Computed values

crystal & case & theory & remark & result \\
\hline
pristine W(110) & bis(cyclopentadienyl)dimethylhafnium adsorbed on a full inhibitor layer of aniline (bound by aniline → C6H6N* + ½ H2; 2.7 per nm²), slab cell with a surface area of 1.48 nm² & rev-vdW-DF2//r²SCAN+rVV10 & not checked against measurements; its electronic state is in doubt & E$_{ads}$ of the molecule (negative = bound) -0.72 eV \\
clean TiN(100) & reaction Mo(cht)(CO)3 → Mo(cht)(CO)2* + CO* (Mo(cht)(CO)3 = tricarbonyl(cycloheptatriene)molybdenum) at a full inhibitor layer of pyridine (bound by pyridine → C5H4N* + ½ H2; 4.5 per nm²), slab cell with a surface area of 1.78 nm² & optB88-vdW//r²SCAN+rVV10 & not checked against measurements; from a constrained structure, not a true saddle; its electronic state is in doubt & E$_{TS}$ − E$_{IS}$, with the adsorbed state as initial state (IS) 6.78 eV \\
pristine Ru(0001) & reaction Ru(tmm)(CO)3 → Ru(tmm)(CO)2* + CO* (Ru(tmm)(CO)3 = tricarbonyl(trimethylenemethane)ruthenium) at a full inhibitor layer of dichlorodimethylsilane (bound by SiMe2Cl2 → SiC2H5Cl2* + ½ H2; 2.5 per nm²), less one molecule per cell,, 1.57 nm² supercell, gas pressure 10 Pa & transition-state theory on rev-vdW-DF2//r²SCAN+rVV10 & not checked against measurements; the inhibitors move aside, over an unknown barrier; with estimated vibrations & log10(net TOF / s⁻¹) at 150 °C, without competing reactions 4.2; log10(net TOF / s⁻¹) at 250 °C, without competing reactions 4.2; log10(net TOF / s⁻¹) at 350 °C, without competing reactions 4.1 \\
SiOCH, modeled as methylated amorphous SiO$_2$ with 2.8 Si-CH$_3$ and 1.4 OH per nm² & reaction C2H3O2* + HCl → AcOH + Cl* at a full inhibitor layer of acetic acid (bound by AcOH + OH* → C2H3O2* + H2O; 0.7 per nm²), 1.45 nm² supercell, gas pressure 10 Pa & transition-state theory on rev-vdW-DF2//r²SCAN+rVV10 & r2SCAN+rVV10 missed its lab check on layers' densities and losses; a higher saddle may lie on the way; one patch of a glass that a learned potential made; the saddle covers only part of the step; the slab may have a lower form & Arrhenius activation energy of the surface reaction starting from the adsorbed state at 250 °C 0.71 eV; log10 of the rate constant from the adsorbed state in s⁻¹ at 250 °C 3.7; log10(k_−1/s⁻¹) for the reverse step at 250 °C 5.2; log10 of the reaction probability per surface collision at 250 °C -8.3 \\
β-Si3N4(0001) with 6.0 OH and 6.0 NH per nm², carrying the product of O-H* + MoCp2H2 → O-MoH(C5H5)2* + H2 & reaction MoH(C5H5)2* + H2 → MoH2(C5H5)2* + H* (with that H on an atom that held the fragment, and then MoC10H12 leaves to the gas), 1.50 nm² supercell, gas pressure 10 Pa & transition-state theory on r²SCAN+rVV10 & not checked against measurements; the slab has a lower form & Arrhenius activation energy of the surface reaction starting from the adsorbed state at 250 °C 1.41 eV; log10 of the attempt frequency for reaction from the adsorbed state in s⁻¹ at 250 °C 10.5; log10 of the rate constant from the adsorbed state in s⁻¹ at 250 °C -3.1; log10(k_−1/s⁻¹) for the reverse step at 250 °C -2.1; Arrhenius-form activation energy for release of the gaseous product from the surface at 250 °C 0.80 eV; log10(ν$_{des}$ / s⁻¹) of the gaseous product at 250 °C 18.3 \\
a-HfO$_2$ with a surface OH coverage of 6.7 per nm² & reaction [C2H2N3]* + HfCl4 → Cl* + [C2H2N3]HfCl3* at a full inhibitor layer of 1,2,4-triazole (bound by triazole + OH* → C2H2N3* + H2O; 4.2 per nm²), slab cell with a surface area of 1.19 nm² & ωB97M-V//r²SCAN+rVV10 & not checked against measurements; one patch of a glass that a learned potential made & final-state energy with products adsorbed, relative to reactants at infinite separation -1.56 eV \\
amorphous TiO$_2$ at 4.1 OH·nm⁻² bearing the O-Mo(PhEt)(PhEt·H)* species left when Mo(PhEt)2 reacts with O-H* and the H goes onto one ethylbenzene ring & reaction Mo(PhEt)(PhEt·H)* + H2 → MoH(PhEt)* + PhEt·H2, 1.46 nm² supercell, gas pressure 10 Pa & transition-state theory on HSE06-D3(BJ)//r²SCAN+rVV10 & not checked against measurements; a lower path may exist; one patch of a glass that a learned potential made; other bonds change too; the precursor's own reaction is doubtful & log10(net TOF / s⁻¹) at 150 °C, without competing reactions -8.5; log10(net TOF / s⁻¹) at 250 °C, without competing reactions -5.3; log10(net TOF / s⁻¹) at 350 °C, without competing reactions -3.3; log10(net TOF / s⁻¹) at 450 °C, without competing reactions -2.1 \\
bare Cu(111) & AlCl3 adsorbed on a full inhibitor layer of aniline (bound by aniline → C6H6N* + ½ H2; 5.4 per nm²), 1.48 nm² cell & r²SCAN+rVV10 & not checked against measurements & E$_{ads}$ of the molecule (negative = bound) -0.83 eV \\